Calculated properties

GGA-PBEsol gives Cu3Au-type Cu3Pd (external pressure of 4.5 GPa) (remark: without LO-TO splitting) a highest zone-center phonon of 263 cm⁻¹.